Calculated properties

Formula  Space group  Functional  Crystallographic density Dx [g/cc]  ΔE vs. competing phases [meV atom⁻¹]  N(EF) [per eV per atom]
TmSc2Bi  P4/mmm  r2SCAN  7.68  167  0.78